BiTeI (space group #156); PBEsol's harmonic phonons; ΔE$_g$(ZPR) at fixed lattice constants -24 meV; phonon-induced band gap shift at 300 K excluding thermal expansion -77 meV